DFT results

Formula  Space group  Theory  Result
TlCuBr2F  P4/mmm  r2SCAN meta-GGA  magnitude of the spin contribution to the copper magnetic moment in the presence of SOC 0.53 Bohr magnetons
PuOCl₂  Immm  r2SCAN+rVV10  magnitude of the spin contribution to the plutonium magnetic moment in the presence of SOC 3.27 Bohr magnetons; total spin magnetic moment with spin-orbit coupling 3.84 μB per formula unit
Na₂PaNpN₄  P2/m  r2SCAN meta-GGA  magnitude of the spin contribution to the neptunium magnetic moment in the presence of SOC 1.73 Bohr magnetons
Li₄CuPu₃Se₈  C2/m  r2SCAN meta-GGA  magnitude of the spin contribution to the copper magnetic moment in the presence of SOC 0.31 Bohr magnetons
CdMnPtO₆  P3̄1c  r2SCAN meta-GGA  magnitude of the spin contribution to the manganese magnetic moment in the presence of SOC 2.40 Bohr magnetons; magnitude of the spin contribution to the platinum magnetic moment in the presence of SOC 0.38 Bohr magnetons; magnitude of the spin contribution to the oxygen magnetic moment in the presence of SOC 0.16 Bohr magnetons; total spin magnetic moment with spin-orbit coupling 1.26 μB per formula unit
FrAm₂Cl₈  C2/m  r2SCAN+rVV10  magnitude of the spin contribution to the americium magnetic moment in the presence of SOC 5.34 Bohr magnetons; total spin magnetic moment with spin-orbit coupling 10.67 μB per formula unit
MnAu₃Te₄  P4̄3m  r2SCAN+rVV10  magnitude of the spin contribution to the manganese magnetic moment in the presence of SOC 4.30 Bohr magnetons
PdTeO4  Pbcn  r2SCAN meta-GGA  magnitude of the spin contribution to the palladium magnetic moment in the presence of SOC 1.17 Bohr magnetons
Rb₂MnSnCl₆  Fm3̄m  r2SCAN+U+rVV10  magnitude of the spin contribution to the manganese magnetic moment in the presence of SOC 4.43 Bohr magnetons
Pb₂MnReO₆  C2/m  r2SCAN+U  magnitude of the spin contribution to the manganese magnetic moment in the presence of SOC 4.19 Bohr magnetons; magnitude of the spin contribution to the rhenium magnetic moment in the presence of SOC 0.39 Bohr magnetons; total spin magnetic moment with spin-orbit coupling 4.03 μB per formula unit
HfV₂Pd₉  P4/mmm  r2SCAN meta-GGA  magnitude of the spin contribution to the vanadium magnetic moment in the presence of SOC 1.87 Bohr magnetons
LaHfCo₁₀  Pmmm  r2SCAN meta-GGA  magnitude of the spin contribution to the lanthanum magnetic moment in the presence of SOC 0.26 Bohr magnetons; magnitude of the spin contribution to the hafnium magnetic moment in the presence of SOC 0.33 Bohr magnetons; total spin magnetic moment with spin-orbit coupling 14.90 μB per formula unit